First-principles data

[DFT-r2SCAN] Ti2NbCo, (110) film, about 8 Å thick (on the ordered crystal's own axes), with Ir for the outermost Co: vacuum work function = 4.28 eV
[r2SCAN+rVV10] HfZrTi₂N₄ (110) (P4mm, tetragonal), 4.4 Å film: vacuum work function = 2.91 eV
[r2SCAN+SOC] BaAgSn (P4/nmm), (100) surface, 4.9 Å film: vacuum work function = 2.67 eV
[BLYP] PdNi2Ge2 (Pm), (010) surface, 12.9 Å film: vacuum work function = 4.23 eV
[HSE12] stannite Cu2HgGeS4 (I-42m), (100) surface, 8.2 Å film (remark: doubtful): vacuum work function = 6.26 eV
[DFT-PBEsol] NbW₂Mo₃ (100) (Cmmm, orthorhombic), 9.0 Å film: vacuum work function = 4.71 eV
[DFT-HSE06] Ti₃AsSe₃ (11-20) (P6₃/m, hexagonal), 9.8 Å film: vacuum work function = 4.38 eV
[DFT-HSE06] CoNi₃Cu₂, (0001) thin film, about 12 Å thick, with Pt for the outermost Ni (remark: doubtful: the run may have ended in a false, metastable or unconverged electronic or spin state): vacuum work function = 5.36 eV
[DFT-PBEsol] Zr₄SnC₂Sb (11-20) (P-6m2, hexagonal), 6.7 Å film: vacuum work function = 3.50 eV
[DFT-HSE06] YSc₄Ir₅ (110) (P4/mmm, tetragonal), 9.1 Å film: vacuum work function = 4.05 eV
[rev-vdW-DF2] Zr₂Zn₂GaAl (11-20) (P-6m2, hexagonal), 8.5 Å film: vacuum work function = 4.58 eV
[DFT-PBEsol] inverse Heusler Fe₂CoSi (110) (F-43m, cubic), 7.8 Å film: vacuum work function = 4.95 eV
[DFT-PBEsol] RuPdGa₂ (110) (Fm-3m, cubic), 8.5 Å film: vacuum work function = 4.87 eV
[vdW-DF3-opt2] AgGa₂AsSe₂ (100) (I-4m2, tetragonal), 6.0 Å film: vacuum work function = 4.87 eV
[DFT-PBEsol] Hf₄Ru₃Ir, (100) thin film, about 11 Å thick ({110} on the underlying cubic axes), with Fe for the outermost Ru: vacuum work function = 4.35 eV
[DFT-r2SCAN] Sc₃CoIn₂ (110) (P4/mmm, tetragonal), 6.7 Å film: vacuum work function = 3.97 eV